Calculated properties

* Ca3Mg4Ag2La3 [Imm2]: r²SCAN calculated electronic band gap 0.0 eV